Simulation summary

Sc2MoN4 (Cmcm) by r2SCAN meta-GGA -> density 4.87 g/cm³, energy above competing phases 300 meV/atom, cohesive energy 5.84 eV/atom, states at Fermi level 0.39 per eV per atom